Task: estimate the PBEsol on rescaled r2SCAN geometries result for an unsupported 0.75-nm-thick nanosheet with (101) faces, made of copper dialuminide in I4/mcm (12-atomic-layer slab, both surfaces Al-terminated, unrelaxed spacing of 0.34 Å to the subsurface Cu layer, ordered F adlayer (4.3 atoms/nm²) on the top surface, T = 300 K, transport along [010]) (remark: not checked against measurements).
Answer: ballistic conductance per unit width G/W 6.32 G₀/nm, area-normalized ballistic conductance 0.652 ×10¹⁵ S/m², ballistic G/A as a fraction of the bulk value 0.683, ratio of electrical conductivity to that of the bulk for a common constant relaxation time 0.338 and fraction of the adsorbate-free film's ballistic conductance along the same lattice direction 0.947